First-principles data

LiMgZnGaTe$_{4}$ (I$\bar{4}$, No. 82), (103) slab by r2SCAN+rVV10 → surface energy 0.5 J/m²
Pd$_{5}$Cd (C2/m, No. 12) by r2SCAN → bulk modulus 161 GPa
WAs$_{6}$O$_{12}$ (R$\bar{3}$, No. 148) by HSE06 → computed band gap 3.5 eV
CdRhO$_{3}$ (R$\bar{3}$, No. 148) by r2SCAN → shear modulus 43 GPa, Young's modulus 118 GPa